DFT results

[DFT-PBEsol] CaCd₂ZnSe₄ (space group R3m): heat of formation = -0.83 eV atom⁻¹
[MS-B86bl] NbMoRu (space group P4/nmm) (remark: doubtful: it includes the strain energy of another functional's geometry): heat of formation = -0.09 eV atom⁻¹
[r2SCAN-L] Hf2InC (space group R3m): heat of formation = -0.76 eV atom⁻¹
[DFT-HSE06] CuIn (space group C2/m) (remark: doubtful: it includes the strain energy of another functional's geometry): heat of formation = 0.01 eV atom⁻¹
[r2SCAN+D3(BJ)] MgZn3Se4 (space group P-4m2) (remark: doubtful: it includes the strain energy of another functional's geometry): heat of formation = -0.97 eV atom⁻¹
[DFT-r2SCAN] BaS₃ (space group Aea2): heat of formation = -1.28 eV atom⁻¹
[DFT-r2SCAN] Ca₂AuB (space group R3m): heat of formation = -0.18 eV atom⁻¹
[PET-MAD-S 1.6 (machine-learned potential)] In₂Ge₂Ga₂TeSe₅ (space group Amm2): heat of formation = -0.33 eV atom⁻¹